First-principles data

Compound, System, Functional, Remark, Result
self-trapped holes (a peroxide at charge +2) in amorphous In-Ga-Zn oxide (In:Ga:Zn = 1:3:6), "on atoms within a few Å of an O site at the top of the valence band, originally bonded to Ga at 1.86 Å, Zn at 1.92 Å, In at 2.11 Å", HSE06 (relaxed in HSE06), "a learned potential made the glass; not checked against measurements, and a related check on crystals missed; one site in one model; a lower form of another sort isn't counted", double donor level (1+/2+) below Ec 2.03 eV; donor ionization energy (0/1+) 2.29 eV; double donor level (1+/2+) above Ev 0.67 eV; donor level (0/1+) above Ev 0.41 eV
two-atom system of uncharged S and Sc in free space, "lowest-energy electronic solution found, head-on encounter, energy as ECM", scalar-relativistic Hartree-Fock, not checked against measurements, apsis of the collision at 1000 eV 0.4539 angstrom; apsis of the collision at 3000 eV 0.2954 angstrom
dissociative ionization of gaseous GeH(SiH₃) into Ge(SiH₃) + H⁺ + 2 e⁻ by electron impact, -, PBE0-D3(BJ)//ωB97X-D3(BJ), not checked against measurements, minimum energy thermochemically required for the reaction at 0 K 16.42 eV
zincblende indium arsenide, "Cu at an interstitial site (Cuᵢ), 1×10²⁰ cm⁻³ of defects in the +1 charge state, neglecting phonon-carrier scattering", HSE06 (partly with r2SCAN force constants) + T-matrix and Boltzmann transport, "the same calculation in r2SCAN missed its lab check on dopants that give free carriers; the defect's scattering is probably a little low; rough, as an atom is too loosely held to be harmonic", κL reduction at 300 K 38 %; added lattice thermal resistivity Δ(1/κL) at 300 K 23 m K/kW
two-atom system of uncharged Lu and Bi in free space, "lowest-lying state found, classical elastic scattering, repulsive part of the interaction, vs. relative kinetic energy", scalar-relativistic CCSD(T), not checked against measurements, momentum-transfer cross section at 100 eV 6.03 Å²
gaseous SiF3(SH), name: trifluoro(sulfanyl)silane, binary-encounter-Bethe (BEB) theory on Hartree-Fock orbitals with an ωB97M-V threshold, not checked against measurements, ionization rate constant Kiz for Maxwellian electrons at Te = 2 eV 8.4e-17 m³/s; ionization rate constant Kiz for Maxwellian electrons at Te = 3 eV 8.3e-16 m³/s; ionization rate constant Kiz for Maxwellian electrons at Te = 5 eV 6.6e-15 m³/s; ionization rate constant Kiz for Maxwellian electrons at Te = 10 eV 4.2e-14 m³/s
the asymmetric 33.6° grain boundary (-2 -13 5)/(-3 -3 2) (Σ33) in fcc Al, -, r2SCAN meta-GGA, -, "radius of the largest empty sphere, measured to the nearest nucleus 2.31 angstrom"
low-density amorphous structure of InGaZnO₄ at 5.24 grams per cubic centimetre, "O atom (bonded to 1 In, 1 Ga and 1 Zn; 3.01 Å from the defect) at an O vacancy holding two H (charge 0; as two H on metals; the missing O was bonded to 2 In and 1 Ga; nearest metals Ga at 1.8 Å, In at 2.3 Å, In at 2.4 Å, Ga at 3.2 Å and Ga at 3.4 Å)", r2SCAN meta-GGA, such values missed their lab check; a learned potential made the glass, electric quadrupole coupling constant C_Q of the O-17 nucleus 5.46 MHz; asymmetry parameter of the nuclear quadrupole interaction 0.19
C_Ti defect 5.1 Å beneath the Si/Ti-terminated (0001) surface of Ti₅Si₃, C displaced from the lattice site after relaxation, r2SCAN+rVV10 on rescaled rev-vdW-DF2 geometries, the same calculation in rev-vdW-DF2 missed its lab check on pure metals; the slab may have a lower magnetic state, "C-on-Ti formation energy E_form (chemical potentials: gas-phase CH₄ − 2 H₂ for C, elemental solid for Ti) 3.60 eV"
amorphous In-Ga-Zn-O (In:Ga:Zn = 5:1:3), "O atom (bonded to 2 In and 2 Zn; 3.01 Å from the defect) at interstitial H (charge -1; as a hydroxyl; nearest metals Zn at 2.4 Å, Ga at 2.5 Å, In at 2.6 Å, In at 2.7 Å and In at 2.8 Å)", HSE06 on r2SCAN geometries, "such values missed their lab check; a learned potential made the glass; metals trap two of the electrons, and in HSE06 such forms are almost never as stable as charge +1", electric quadrupole coupling constant C_Q of the O-17 nucleus 1.76 MHz
the gas-phase reaction CF2Cl2 → CFCl2 + F, -, a collision-limit estimate on CCSD(T)//PBE0-D3(BJ), not checked against measurements, "maximum possible log10 k∞ at 200 °C, k∞ in s⁻¹ -34.3; maximum possible log10 k∞ at 300 °C, k∞ in s⁻¹ -25.2; maximum possible log10 k∞ at 400 °C, k∞ in s⁻¹ -18.8"
bare Mo(110), "reaction Mo(PhEt)2 → Mo(PhEt)* + PhEt* (Mo(PhEt)2 = bis(ethylbenzene)molybdenum) at a full inhibitor layer of pyridine (bound by pyridine → C5H4N* + ½ H2; 4.6 per nm²), 1.54 nm² cell, gas at 10 Pa", transition-state theory on r2SCAN+rVV10, "not checked against measurements; a structure isn't fully relaxed; a surface atom is drawn up, over an unknown barrier; from a constrained structure, not a true saddle; the final products' energy is unknown; with estimated vibrations", "log10 of the net rate per site in s⁻¹ at 150 °C, ignoring competing reactions -76.0; log10 of the net rate per site in s⁻¹ at 250 °C, ignoring competing reactions -61.6; log10 of the net rate per site in s⁻¹ at 350 °C, ignoring competing reactions -51.9"